1. AcCuO₆S (P312): r²SCAN (remark: without LO-TO splitting) top optical phonon 768 cm-1
2. AlN₄Sc₂Y (R3̄m), +1.6% biaxial strain in the (10-10) plane, other dimensions held: r²SCAN (remark: without LO-TO splitting) top optical phonon 664 cm-1
3. C₂CdNiO₆ (R3̄): r²SCAN (remark: without LO-TO splitting) top optical phonon 1419 cm-1
4. Ge₂HfO₈Ti (I4̄), at 4 GPa: PBEsol (remark: without LO-TO splitting) top optical phonon 793 cm-1
5. Ge₃Si₁₁ (R3m): PBEsol (remark: without LO-TO splitting) top optical phonon 494 cm-1
6. CrTe₂ (P6₃/mmc): LDA (remark: not the ground state; doubtful; without LO-TO splitting) top optical phonon 341 cm-1
7. Rb2SCl6 (Fm-3m), +0.5% uniaxial strain along [111]: r²SCAN (remark: without LO-TO splitting) top optical phonon 342 cm-1
8. bismuthinite (Bi₂S₃) (Pnma), +1.5% biaxial strain in the (100) plane: r2SCAN+D3(BJ) (remark: without LO-TO splitting) top optical phonon 305 cm-1